Crystal, Space group, System, Theory, Remark, Result, experimental value
orthorhombic Au4Li3, #71, -, DFT-PBEsol, -, ΔHf -0.46 eV/atom, -
tetragonal HfGe2BiO8, #119, -, DFT-r2SCAN, -, DOS within ~0.4 eV of EF 0.139 states/eV per atom, -
GeSe, Imm2, -, DFT-HSE06, -, ΔHf -0.15 eV/atom, "GeSe (Pnma): formation enthalpy -50.3 kJ/mol (298.15 K, fluorine combustion calorimetry)"
orthorhombic Pd2B(001), #58, 6.2 Å thick film, r²SCAN+SOC, doubtful, DOS within ~0.2 eV of EF 0.415 states/eV per atom, -
tetragonal CrCo8, #139, "Zn on the Co site (next to 11 Co and 1 Cr), 1/24 substitution", PBEsol+DMFT, -, max. long-lived d moment (PM state) 1.110 Bohr magnetons; maximum instantaneous local moment of a d shell 2.502 Bohr magnetons, -
In3GaS4Te2, Cm, "Cl substituting for S (site 4 of 4), 1 in 12", DFT-PBEsol, -, energy of substitution -0.14 eV, -
Rb2TlBr3, Immm, -, DFT-PBEsol, -, lowest optical-branch frequency at the BZ center (negative for an imaginary mode) 28.17 cm^-1; average ε∞ 3.280; orientationally averaged refractive index in the long-wavelength limit 1.811, -
CoCu2Al4, R-3m, "(11-20) surface, 6.9 Å film", DFT-r2SCAN, -, work function φ 4.39 eV, -
YGe2TaO8, I-4m2, "La substituting for Y, 1 in 4", DFT-HSE06, -, calculated largest Eg near the Fermi energy 5.072 eV; calculated E_gap (HOMO-LUMO) 5.072 eV, -
hexagonal Zr3NbC2N2(11-20), #187, 4.8 Å thick film, PBEsol+DMFT, -, max. long-lived d moment (PM state) 0.093 Bohr magnetons; maximum instantaneous local moment of a d shell 1.664 Bohr magnetons; ratio of the quasiparticle effective mass to the band mass 1.014, -
trigonal Hg2ZnTe3(11-20), #156, 9.0 Å thick film, DFT (LDA), -, IP 5.26 eV, -
monoclinic MgPbS2, #12, -, DFT-PBEsol, -, bulk modulus B 65 GPa, -
orthorhombic BaSrFe2Rh2P4, #21, -, DFT-r2SCAN, -, isotropic aggregate VS 3.041 km s⁻¹; θD^el 382.1 K, -
Si3CSn2, Cm, -, DFT-PBEsol, -, calculated band gap 0.00 eV, -
monoclinic GaSe, #12, -, HSE06+D3(BJ), -, calculated lowest direct band-gap energy E_dir 2.162 eV, "GaSe (mixed γ-ε): smallest direct gap 2.13 eV (single crystal, 1.5 K, at zone centre, mixed γ-ε stacking, exciton series fit)"
monoclinic GeSi8C, #8, "neutral Si-on-Ge antisite defect, 60-atom supercell, elemental reference states", r²SCAN+SOC, doubtful: it includes the strain energy of another functional's geometry, E_f -0.06 eV, -
orthorhombic Sn2SSe3, #31, -, PBEsol+D3, -, calculated lowest direct band-gap energy E_dir 0.714 eV, -
SrRh2SiAs, I4mm, "(100) surface, 6.2 Å film", SevenNet-0 (machine-learned potential), -, surface energy γ 0.99 J m-2, -
monoclinic CsTiTe2, #15, -, DFT-r2SCAN, doubtful, harmonic mean of the directional hole effective masses 4.426 m0, -
monoclinic Ga3N2P(100), #5, 5.1 Å thick film, PET-MAD-S 1.6 (machine-learned potential), -, surface energy γ 1.07 J m-2, -
tetragonal Fe8Co7Ni, #139, -, HISS, -, DOS within ~0.4 eV of EF 0.186 states/eV per atom; spin polarization near EF 6.75 %; largest single-site spin moment (m_max) 3.484 Bohr magnetons, -
Hf2ZrSn2S10, Cm, "sheet, 1 layer", r²SCAN+rVV10, -, IP 6.93 eV, -
monoclinic Pb2CN2Br2, #12, -, DFT-r2SCAN, -, average volume per atom 23.4 Å^3/atom, -
orthorhombic RuCo2Ni3Al6, #25, -, TM, doubtful: it includes the strain energy of another functional's geometry, ΔHf -0.64 eV/atom, -
orthorhombic La2PtPd2(100), #71, 12.4 Å thick film, DFT-r2SCAN, -, work function φ 3.14 eV, -
rhombohedral Sc2InGaO6, #146, "neutral Sc-site vacancy (site 2 of 2), 40-atom supercell, elemental reference states", PET-OMat-S+D3(BJ) (machine-learned potential), -, E_f 13.46 eV, -
Y2TaPt9, P4/mmm, "neutral Ta-on-Pt antisite (site 4 of 4), 24-atom cell, from the pure elements", MACE-MPA-0 (machine-learned potential), -, E_f 1.06 eV, -
IrSn4, -, "(100)-oriented film, thickness ≈ 13 Å", DFT-PBEsol, doubtful, DOS within ~0.2 eV of EF 0.552 states/eV per atom, -
PtGe2, Fm-3m, "(311) surface, 9.0 Å film", DFT-r2SCAN, -, work function φ 4.81 eV, -
TiPdSi, Pnma, "(110) surface, 6.4 Å film", DFT-HSE06, -, calculated band gap 0.00 eV, -
hexagonal MgPbSSe(11-20), #187, 9.9 Å thick film, MS2, -, IP 5.24 eV, -
orthorhombic Sc6Ag5Sn(001), #71, 7.2 Å thick film, MACE-MPA-0 (machine-learned potential), -, surface energy γ 1.11 J m-2, -